First-principles data

crystal; system; theory; remark; upward displacement of the HfF4 after 20.04 fs [angstrom]; upward displacement of the HfF4 after 38.04 fs [angstrom]; upward displacement of the HfF4 after 65.04 fs [angstrom]; upward displacement of the HfF4 after 100.95 fs [angstrom]; upward displacement of the HfF4 after 150.57 fs [angstrom]; upward displacement of the HfF4 after 220.09 fs [angstrom]
amorphous HfO2 with fluorine, reconstructed; recoil ejection of HfF4 from the surface, outward-normal kick to the whole HfF4 group incl. shared ligands, 2 Hf-O and 3 F-Hf bonds to the surface, Hf 1.90 Å below the highest atom, 1.19 nm² cell, 0 K, one trajectory, 11.81 eV recoil; r2SCAN molecular dynamics; "may be off, as the trajectory didn't conserve energy well; a learned potential made the glass"; 0.57; 1.00; 1.52; 2.02; 2.52; 3.02